r2SCAN predicts that a neutral tin vacancy ($\mathrm{V_{Sn}}$) in CdAl$_{2}$SnO$_{6}$ (space group R3) (40-atom cell) has an average outward displacement of the defect's nearest neighbors of 0.163 angstrom and a maximum host-atom displacement Δr$_{max}$ of 0.265 angstrom.